First-principles data

r2SCAN predicts that Y3Sc3NiTe2 in #189 has a mean atoms-in-molecules (AIM) basin volume for Y of 19.3 Å^3, a mean atoms-in-molecules (AIM) basin volume for Sc of 16.7 Å^3, a mean atoms-in-molecules (AIM) basin volume for Ni of 33.8 Å^3 and a mean atoms-in-molecules (AIM) basin volume for Te of 38.4 Å^3.